Computed values

In the lab, NaNbO3 (Pbcm) shows a formation enthalpy of -1315.9 kJ/mol (298 K).
Q: What does LDA give for NaNbO3 in Pm-3m?
A: The energy of formation is -2.78 eV per atom.

Task: estimate the rSCAN result for B2NAs in Cmm2 (remark: doubtful: it includes the strain energy of another functional's geometry).
Answer: energy of formation 0.00 eV per atom

Task: estimate the PET-MAD-S 1.6 (machine-learned potential) result for Sn3GeSi in R3m.
Answer: energy of formation 0.09 eV per atom

Task: estimate the PBE+D3(BJ) result for NaAgO4 in P2/m (remark: doubtful: it includes the strain energy of another functional's geometry).
Answer: energy of formation -0.41 eV per atom

Task: estimate the vdW-DF-cx result for Sn3Si3C4Ge2 in P3m1 (remark: doubtful: it includes the strain energy of another functional's geometry).
Answer: energy of formation 0.46 eV per atom

Task: estimate the PBEsol result for LiBSiS4 in I-4.
Answer: energy of formation -0.77 eV per atom

In experiments on AlN (hexagonal, P63mc), the formation enthalpy is -318.6 kJ/mol.
Q: What does PBE give for rock salt AlN?
A: The energy of formation is -1.25 eV per atom.

Task: estimate the PET-OMat-S (machine-learned potential) result for MgPbS2 in P3m1.
Answer: energy of formation -0.85 eV per atom

Q: What does MACE-MPA-0 (machine-learned potential) give for CdSnGe2O7 in C2?
A: The energy of formation is -1.72 eV per atom.

Q: What does PBE+D3(BJ) give for V2S2SeTe in P3m1?
A: The energy of formation is -0.72 eV per atom.

Task: estimate the r2SCAN result for RbFeZr2O6 in Amm2 (remark: not the ground state; doubtful: it includes the strain energy of another functional's geometry).
Answer: energy of formation -2.67 eV per atom

Q: What does PBE give for Mo2ZrHfN4 in Cm (remark: doubtful: it includes the strain energy of another functional's geometry)?
A: The energy of formation is -1.04 eV per atom.

Q: What does RPBE give for MnCo4Ni3 in P-4m2 (remark: doubtful: it includes the strain energy of another functional's geometry)?
A: The energy of formation is 0.04 eV per atom.

Q: What does r2SCAN give for MoWO6 in P2_1/m (remark: doubtful: it includes the strain energy of another functional's geometry)?
A: The energy of formation is -2.19 eV per atom.

Task: estimate the PBE result for GaHgLa in P-6m2 (remark: doubtful: it includes the strain energy of another functional's geometry).
Answer: energy of formation -0.53 eV per atom

Task: estimate the MACE-MPA-0 (machine-learned potential) result for Sn3Pd7Ag2 in P3m1.
Answer: energy of formation -0.38 eV per atom

Q: What does PBE+rVV10L give for Hf3GeO8 in C2/m?
A: The energy of formation is -3.09 eV per atom.

Task: estimate the PBEsol result for Ti4C3 in R3m.
Answer: energy of formation -0.81 eV per atom

Task: estimate the PBE result for Co2SiWO7 in Cm (remark: doubtful: it includes the strain energy of another functional's geometry).
Answer: energy of formation -1.72 eV per atom

Q: What does PET-OMat-S (machine-learned potential) give for GeScSbTe4 in I-4m2?
A: The energy of formation is -0.40 eV per atom.

As measured, In3La (Pm-3m) has a formation enthalpy of -49.94 kcal/mol (AuCu3 type, 298 K, DTA).
Q: What does PBE give for In3La in Pm-3m?
A: The energy of formation is -0.47 eV per atom.

Q: What does PET-OMAD-S (machine-learned potential) give for Hg2SSe in R-3m?
A: The energy of formation is -0.09 eV per atom.

Task: estimate the PET-OMat-S (machine-learned potential) result for Mo2Ti2CN in I-4m2.
Answer: energy of formation -0.62 eV per atom

Task: estimate the PBE result for GaAgPtMg in F-43m.
Answer: energy of formation -0.34 eV per atom